When a single gas-phase pair of neutral O and Cd atoms (lowest electronic state found, classical scattering by the repulsive part of the potential, by centre-of-mass energy) is calculated with scalar-relativistic CCSD(T) (remark: not checked against measurements), the cross section for momentum transfer at an energy of 100 eV is 2.87 Å², the cross section for momentum transfer at an energy of 300 eV is 1.69 Å², the cross section for momentum transfer at an energy of 1000 eV is 0.857 Å² and the cross section for momentum transfer at an energy of 3000 eV is 0.392 Å².
We ran scalar-relativistic MP2 on a single gas-phase pair of neutral Nb and Os atoms (lowest electronic state found, classical scattering by the repulsive part of the potential, by centre-of-mass energy) (remark: not checked against measurements; less sure, as one determinant describes the pair poorly; far from CCSD(T), as second order isn't enough) and found that its cross section for momentum transfer at an energy of 100 eV is 4.65 Å², its cross section for momentum transfer at an energy of 300 eV is 3.22 Å², its cross section for momentum transfer at an energy of 1000 eV is 1.93 Å² and its cross section for momentum transfer at an energy of 3000 eV is 1.08 Å².
When a single gas-phase pair of neutral Tc and W atoms (lowest electronic state found, classical scattering by the repulsive part of the potential, by centre-of-mass energy) is calculated with scalar-relativistic PBE0 (remark: not checked against measurements), the cross section for momentum transfer at an energy of 100 eV is 4.62 Å², the cross section for momentum transfer at an energy of 300 eV is 3.18 Å², the cross section for momentum transfer at an energy of 1000 eV is 1.92 Å² and the cross section for momentum transfer at an energy of 3000 eV is 1.08 Å².
When an isolated pair of neutral Pd and W atoms (lowest electronic state found, classical scattering by the repulsive part of the potential, by centre-of-mass energy) is calculated with scalar-relativistic ωB97M-V (remark: not checked against measurements), the cross section for momentum transfer at an energy of 100 eV is 4.91 Å², the cross section for momentum transfer at an energy of 300 eV is 3.30 Å², the cross section for momentum transfer at an energy of 1000 eV is 1.97 Å² and the cross section for momentum transfer at an energy of 3000 eV is 1.12 Å².
When a single gas-phase pair of neutral Ru and Cd atoms (lowest electronic state found, classical scattering by the repulsive part of the potential, by centre-of-mass energy) is calculated with scalar-relativistic PBE0 (remark: not checked against measurements), the cross section for momentum transfer at an energy of 100 eV is 5.11 Å², the cross section for momentum transfer at an energy of 300 eV is 3.24 Å², the cross section for momentum transfer at an energy of 1000 eV is 1.84 Å² and the cross section for momentum transfer at an energy of 3000 eV is 1.02 Å².
We ran scalar-relativistic MP2 on a single gas-phase pair of neutral Ar and W atoms (lowest electronic state found, classical scattering by the repulsive part of the potential, by centre-of-mass energy) (remark: not checked against measurements) and found that its cross section for momentum transfer at an energy of 100 eV is 4.25 Å², its cross section for momentum transfer at an energy of 300 eV is 2.61 Å², its cross section for momentum transfer at an energy of 1000 eV is 1.40 Å² and its cross section for momentum transfer at an energy of 3000 eV is 0.725 Å².
We ran scalar-relativistic ωB97M-V on a single gas-phase pair of neutral Ca and Au atoms (lowest electronic state found, classical scattering by the repulsive part of the potential, by centre-of-mass energy) (remark: not checked against measurements) and found that its cross section for momentum transfer at an energy of 100 eV is 4.42 Å², its cross section for momentum transfer at an energy of 300 eV is 2.77 Å², its cross section for momentum transfer at an energy of 1000 eV is 1.54 Å² and its cross section for momentum transfer at an energy of 3000 eV is 0.812 Å².
We ran scalar-relativistic PBE0 on an isolated pair of neutral N and In atoms (lowest electronic state found, classical scattering by the repulsive part of the potential, by centre-of-mass energy) (remark: not checked against measurements) and found that its cross section for momentum transfer at an energy of 100 eV is 2.79 Å², its cross section for momentum transfer at an energy of 300 eV is 1.63 Å², its cross section for momentum transfer at an energy of 1000 eV is 0.811 Å² and its cross section for momentum transfer at an energy of 3000 eV is 0.362 Å².
We ran scalar-relativistic ωB97M-V on a single gas-phase pair of neutral Li and N atoms (lowest electronic state found, classical scattering by the repulsive part of the potential, by centre-of-mass energy) (remark: not checked against measurements) and found that its cross section for momentum transfer at an energy of 100 eV is 0.740 Å², its cross section for momentum transfer at an energy of 300 eV is 0.332 Å², its cross section for momentum transfer at an energy of 1000 eV is 0.112 Å² and its cross section for momentum transfer at an energy of 3000 eV is 0.0307 Å².
We ran scalar-relativistic CCSD(T) on a single gas-phase pair of neutral Ti and Sb atoms (lowest electronic state found, classical scattering by the repulsive part of the potential, by centre-of-mass energy) (remark: not checked against measurements; less sure, as one determinant describes the pair poorly) and found that its cross section for momentum transfer at an energy of 100 eV is 4.70 Å², its cross section for momentum transfer at an energy of 300 eV is 2.84 Å², its cross section for momentum transfer at an energy of 1000 eV is 1.45 Å² and its cross section for momentum transfer at an energy of 3000 eV is 0.743 Å².
When a single gas-phase pair of neutral Sn and Hf atoms (lowest electronic state found, classical scattering by the repulsive part of the potential, by centre-of-mass energy) is calculated with scalar-relativistic r²SCAN (remark: not checked against measurements), the cross section for momentum transfer at an energy of 100 eV is 5.53 Å², the cross section for momentum transfer at an energy of 300 eV is 3.54 Å², the cross section for momentum transfer at an energy of 1000 eV is 2.03 Å² and the cross section for momentum transfer at an energy of 3000 eV is 1.14 Å².
When a single gas-phase pair of neutral B and Pb atoms (lowest electronic state found, classical scattering by the repulsive part of the potential, by centre-of-mass energy) is calculated with scalar-relativistic PBE0 (remark: not checked against measurements), the cross section for momentum transfer at an energy of 100 eV is 2.88 Å², the cross section for momentum transfer at an energy of 300 eV is 1.66 Å², the cross section for momentum transfer at an energy of 1000 eV is 0.800 Å² and the cross section for momentum transfer at an energy of 3000 eV is 0.360 Å².
We ran scalar-relativistic ωB97M-V on a single gas-phase pair of neutral Cr and Sn atoms (lowest electronic state found, classical scattering by the repulsive part of the potential, by centre-of-mass energy) (remark: not checked against measurements) and found that its cross section for momentum transfer at an energy of 100 eV is 4.56 Å², its cross section for momentum transfer at an energy of 300 eV is 2.76 Å², its cross section for momentum transfer at an energy of 1000 eV is 1.44 Å² and its cross section for momentum transfer at an energy of 3000 eV is 0.758 Å².
We ran scalar-relativistic r²SCAN on a single gas-phase pair of neutral S and Sc atoms (lowest electronic state found, classical scattering by the repulsive part of the potential, by centre-of-mass energy) (remark: not checked against measurements) and found that its cross section for momentum transfer at an energy of 100 eV is 3.27 Å², its cross section for momentum transfer at an energy of 300 eV is 1.94 Å², its cross section for momentum transfer at an energy of 1000 eV is 0.877 Å² and its cross section for momentum transfer at an energy of 3000 eV is 0.384 Å².
We ran scalar-relativistic CCSD(T) on an isolated pair of neutral Se and Xe atoms (lowest electronic state found, classical scattering by the repulsive part of the potential, by centre-of-mass energy) (remark: not checked against measurements) and found that its cross section for momentum transfer at an energy of 100 eV is 5.35 Å² and its cross section for momentum transfer at an energy of 300 eV is 3.28 Å².
When an isolated pair of neutral Ne and Ga atoms (lowest electronic state found, classical scattering by the repulsive part of the potential, by centre-of-mass energy) is calculated with scalar-relativistic CCSD(T) (remark: not checked against measurements), the cross section for momentum transfer at an energy of 100 eV is 2.70 Å².
When an isolated pair of neutral Na and Bi atoms (lowest electronic state found, classical scattering by the repulsive part of the potential, by centre-of-mass energy) is calculated with scalar-relativistic CCSD(T) (remark: not checked against measurements; less sure, as one determinant describes the pair poorly), the cross section for momentum transfer at an energy of 300 eV is 2.43 Å², the cross section for momentum transfer at an energy of 1000 eV is 1.24 Å² and the cross section for momentum transfer at an energy of 3000 eV is 0.612 Å².
When a single gas-phase pair of neutral Si and Lu atoms (lowest electronic state found, classical scattering by the repulsive part of the potential, by centre-of-mass energy) is calculated with scalar-relativistic CCSD(T) (remark: not checked against measurements), the cross section for momentum transfer at an energy of 100 eV is 3.94 Å², the cross section for momentum transfer at an energy of 300 eV is 2.39 Å² and the cross section for momentum transfer at an energy of 1000 eV is 1.22 Å².
When a single gas-phase pair of neutral Al and Mo atoms (lowest electronic state found, classical scattering by the repulsive part of the potential, by centre-of-mass energy) is calculated with scalar-relativistic LDA (remark: not checked against measurements), the cross section for momentum transfer at an energy of 100 eV is 3.68 Å², the cross section for momentum transfer at an energy of 300 eV is 2.17 Å², the cross section for momentum transfer at an energy of 1000 eV is 1.05 Å² and the cross section for momentum transfer at an energy of 3000 eV is 0.499 Å².
We ran scalar-relativistic CCSD(T) on a single gas-phase pair of neutral Br and Pb atoms (lowest electronic state found, classical scattering by the repulsive part of the potential, by centre-of-mass energy) (remark: not checked against measurements) and found that its cross section for momentum transfer at an energy of 100 eV is 5.39 Å², its cross section for momentum transfer at an energy of 300 eV is 3.44 Å², its cross section for momentum transfer at an energy of 1000 eV is 1.96 Å² and its cross section for momentum transfer at an energy of 3000 eV is 1.07 Å².
We ran scalar-relativistic Hartree-Fock on a single gas-phase pair of neutral Be and Ga atoms (lowest electronic state found, classical scattering by the repulsive part of the potential, by centre-of-mass energy) (remark: not checked against measurements) and found that its cross section for momentum transfer at an energy of 100 eV is 1.88 Å², its cross section for momentum transfer at an energy of 300 eV is 0.986 Å², its cross section for momentum transfer at an energy of 1000 eV is 0.411 Å² and its cross section for momentum transfer at an energy of 3000 eV is 0.160 Å².
When an isolated pair of neutral As and Tc atoms (lowest electronic state found, classical scattering by the repulsive part of the potential, by centre-of-mass energy) is calculated with scalar-relativistic CCSD(T) (remark: not checked against measurements; less sure, as one determinant describes the pair poorly), the cross section for momentum transfer at an energy of 100 eV is 4.44 Å², the cross section for momentum transfer at an energy of 300 eV is 2.81 Å², the cross section for momentum transfer at an energy of 1000 eV is 1.51 Å² and the cross section for momentum transfer at an energy of 3000 eV is 0.810 Å².
When an isolated pair of neutral Be and Mg atoms (lowest electronic state found, classical scattering by the repulsive part of the potential, by centre-of-mass energy) is calculated with scalar-relativistic r²SCAN (remark: not checked against measurements), the cross section for momentum transfer at an energy of 100 eV is 1.46 Å², the cross section for momentum transfer at an energy of 300 eV is 0.700 Å², the cross section for momentum transfer at an energy of 1000 eV is 0.245 Å² and the cross section for momentum transfer at an energy of 3000 eV is 0.0763 Å².
We ran scalar-relativistic Hartree-Fock on an isolated pair of neutral Sr and Cs atoms (lowest electronic state found, classical scattering by the repulsive part of the potential, by centre-of-mass energy) (remark: not checked against measurements) and found that its cross section for momentum transfer at an energy of 100 eV is 6.41 Å², its cross section for momentum transfer at an energy of 300 eV is 3.74 Å², its cross section for momentum transfer at an energy of 1000 eV is 1.93 Å² and its cross section for momentum transfer at an energy of 3000 eV is 1.02 Å².
We ran scalar-relativistic PBE0 on an isolated pair of neutral Mo and Tl atoms (lowest electronic state found, classical scattering by the repulsive part of the potential, by centre-of-mass energy) (remark: not checked against measurements) and found that its cross section for momentum transfer at an energy of 100 eV is 5.65 Å², its cross section for momentum transfer at an energy of 300 eV is 3.59 Å², its cross section for momentum transfer at an energy of 1000 eV is 2.07 Å² and its cross section for momentum transfer at an energy of 3000 eV is 1.16 Å².
When an isolated pair of neutral Si and Y atoms (lowest electronic state found, classical scattering by the repulsive part of the potential, by centre-of-mass energy) is calculated with scalar-relativistic Hartree-Fock (remark: not checked against measurements), the cross section for momentum transfer at an energy of 100 eV is 4.01 Å², the cross section for momentum transfer at an energy of 300 eV is 2.30 Å², the cross section for momentum transfer at an energy of 1000 eV is 1.08 Å² and the cross section for momentum transfer at an energy of 3000 eV is 0.507 Å².
When a single gas-phase pair of neutral Se and Sn atoms (lowest electronic state found, classical scattering by the repulsive part of the potential, by centre-of-mass energy) is calculated with scalar-relativistic MP2 (remark: not checked against measurements), the cross section for momentum transfer at an energy of 100 eV is 4.74 Å² and the cross section for momentum transfer at an energy of 300 eV is 3.04 Å².
When the isolated neutral Rh–Rh diatomic system (lowest electronic state found, classical scattering by the repulsive part of the potential, by centre-of-mass energy) is calculated with scalar-relativistic r²SCAN (remark: not checked against measurements), the cross section for momentum transfer at an energy of 100 eV is 4.57 Å², the cross section for momentum transfer at an energy of 300 eV is 3.04 Å², the cross section for momentum transfer at an energy of 1000 eV is 1.80 Å² and the cross section for momentum transfer at an energy of 3000 eV is 0.992 Å².
We ran scalar-relativistic LDA on a single gas-phase pair of neutral Cr and Ni atoms (lowest electronic state found, classical scattering by the repulsive part of the potential, by centre-of-mass energy) (remark: not checked against measurements) and found that its cross section for momentum transfer at an energy of 100 eV is 3.00 Å², its cross section for momentum transfer at an energy of 300 eV is 1.88 Å², its cross section for momentum transfer at an energy of 1000 eV is 1.02 Å² and its cross section for momentum transfer at an energy of 3000 eV is 0.540 Å².
We ran scalar-relativistic ωB97M-V on an isolated pair of neutral Li and Kr atoms (lowest electronic state found, classical scattering by the repulsive part of the potential, by centre-of-mass energy) (remark: not checked against measurements) and found that its cross section for momentum transfer at an energy of 100 eV is 2.06 Å², its cross section for momentum transfer at an energy of 300 eV is 0.991 Å², its cross section for momentum transfer at an energy of 1000 eV is 0.395 Å² and its cross section for momentum transfer at an energy of 3000 eV is 0.143 Å².
When a single gas-phase pair of neutral P and Mo atoms (lowest electronic state found, classical scattering by the repulsive part of the potential, by centre-of-mass energy) is calculated with scalar-relativistic CCSD(T) (remark: not checked against measurements; less sure, as one determinant describes the pair poorly), the cross section for momentum transfer at an energy of 100 eV is 3.82 Å², the cross section for momentum transfer at an energy of 300 eV is 2.32 Å², the cross section for momentum transfer at an energy of 1000 eV is 1.14 Å² and the cross section for momentum transfer at an energy of 3000 eV is 0.549 Å².
When a single gas-phase pair of neutral Ti and Pb atoms (lowest electronic state found, classical scattering by the repulsive part of the potential, by centre-of-mass energy) is calculated with scalar-relativistic r²SCAN (remark: not checked against measurements), the cross section for momentum transfer at an energy of 100 eV is 4.95 Å², the cross section for momentum transfer at an energy of 300 eV is 3.03 Å², the cross section for momentum transfer at an energy of 1000 eV is 1.63 Å² and the cross section for momentum transfer at an energy of 3000 eV is 0.869 Å².